the reaction Al(CH3CH(CH2)CH3)2(CH2CHCH2)* → Al(CH3CH(CH2)CH3)(CH2CHCH2)* + CH3CH(CH2)CH3* on Al/Co-terminated CoAl(110) was studied in harmonic transition-state theory on rev-vdW-DF2 (remark: this method missed its lab check on barriers; a bond is so stretched that an adsorbate may be little more than its pieces; the program warned about an electronic state), where its log10 of the forward rate coefficient in s⁻¹ at 200 °C equals 8.0, its log10 of the forward rate coefficient in s⁻¹ at 300 °C equals 8.7 and its log10 of the forward rate coefficient in s⁻¹ at 400 °C equals 9.2. An In atom (bonded to 5 O at 2.07 to 2.22 Å) in amorphous In-Ga-Zn-O (In:Ga:Zn = 1:3:6) (quenched, defect-free, sample ID 3) was studied in DFT (r2SCAN) (remark: such values missed their lab check, which had only other elements; a learned potential made the glass), where its ¹¹⁵In quadrupolar coupling constant C_Q equals 261 MHz and its electric field gradient asymmetry parameter equals 0.67. gaseous Mo(dmae)⁻ (quintet, rearranged, anion of: (2-dimethylaminoethoxo)molybdenum) was studied in B2GP-PLYP-D3(BJ)//ωB97X-D3(BJ) (remark: a ground state's spin is unsure), where its ΔE<sub>elec</sub> (septet minus quintet) equals 0.12 eV. Within PBEsol (partly with r²SCAN force constants) + T-matrix and Boltzmann transport, F<sub>O</sub> in tetragonal rutile SnO<sub>2</sub> (charge state +1, free-carrier scattering neglected, defect concentration 1 × 10²⁰ cm⁻³, directionally averaged) (remark: the same calculation in r2SCAN missed its lab check on dopants that give free carriers) is found to have a κ<sub>lat</sub> at room temperature with the defects modeled as pure mass disorder of 38.3 W m-1 K-1. Within hybrid DFT (HSE06), oxygen vacancy near the a-HfO<sub>2</sub>/a-SiO<sub>2</sub> interface (0.3 Å into the amorphous HfO2 from interface 1, total charge +1, reaction: H in the O vacancy → the vacancy + H on a nearby anion) (remark: one path at one site in one model; the products have a lower arrangement; not checked against measurements) is found to have an activation energy of the reverse reaction of 0.08 eV and an energy change of the reaction (products minus reactants) of 1.99 eV. Within hybrid DFT (HSE06), P on O's site in InGaZnO4 (space group P2/m) (Ga and Zn ordered in rows, charge +2, spin 1/2, on the O site with 2 Ga and 2 Zn at a mean 2.03 Å, about C1 symmetry, nucleus: In with 6 O at 2.06 to 2.38 Å, 3.06 Å from the atom with the most spin) (remark: this charge is never the stable one; the isotropic part lacks core polarization) is found to have a ¹¹⁵In isotropic hyperfine constant of 78.4 MHz and a b(¹¹⁵In) (A∥ = a + 2b) of 5.68 MHz. the NH<sub>3</sub>/TiSi<sub>2</sub>(021) adsorption system (C49 phase, Si outermost layer, axes ordered a < c < b) was studied in detailed balance with unit sticking on rev-vdW-DF2 (remark: this method missed its lab check on binding energies), where its log10 of the desorption rate constant in s⁻¹ at 200 °C equals 9.0, its log10 of the desorption rate constant in s⁻¹ at 300 °C equals 10.1 and its log10 of the desorption rate constant in s⁻¹ at 400 °C equals 11.0. the aqueous conversion of [CdCl3(H2O)3]⁻ (distorted octahedral, singlet) to [CdCl3(H2O)2]⁻ (trigonal bipyramidal, singlet) (liquid water as the balancing species) was studied in LC-ωPBE-D3(BJ)/SMD//B3LYP-D4 with no outer waters (remark: not checked against measurements), where its standard Gibbs free energy change at 25 °C equals -21.5 kJ/mol. splitting of Al(CH<sub>3</sub>)<sub>2</sub>Cl* into Al(CH<sub>3</sub>)Cl* + CH<sub>3</sub>* on the mixed aluminum/iridium-terminated IrAl(110) surface was studied in harmonic transition-state theory on RPBE//rev-vdW-DF2 (remark: only an estimate, as no saddle converged), where its log10 of the forward rate coefficient in s⁻¹ at 200 °C equals 13.0, its log10 of the forward rate coefficient in s⁻¹ at 300 °C equals 13.1, its log10 of the forward rate coefficient in s⁻¹ at 400 °C equals 13.1, its log10 of the reverse rate constant in s⁻¹ at 300 °C, per site at unit coverages equals 9.0 and its reactive sticking coefficient at 300 °C (log10) equals 0.0. Within rev-vdW-DF2, the reaction Al(C2H5)3F* → Al(C2H5)3* + F* on Al-terminated γ-TiAl(110) (remark: the surface itself rearranges; DFT didn't follow the whole path) is found to have an aluminum-fluorine distance in the activated complex (bond being broken) of 2.05 angstrom, a ν‡ (magnitude of the imaginary frequency, fixed slab) of 62 cm-1, a net Bader charge of the adsorbate at the transition state of -1.14 e and a ZPE correction to the forward barrier of 0.01 eV. Within ωB97X-D3(BJ), gaseous SeCl4⁻ (doublet, anion of: selenium tetrachloride) is found to have a Hirshfeld atomic charge of Se of 0.29 e, a per-atom Cl Hirshfeld charge of -0.32 e, a Hirshfeld atomic spin population of selenium of 0.48 and a Hirshfeld atomic spin population of each Cl of 0.13. EtOH adsorbed on hydroxylated monoclinic HfO2(-111), with 2.3 terminal OH and 2.3 bridging OH per nm² (adsorbed without dissociation, 0.76/nm²) was studied in RPA+rSE@PBEsol//r²SCAN+rVV10 (remark: not checked against measurements), where its ΔE<sub>ads</sub> (negative means binding) equals -1.49 eV.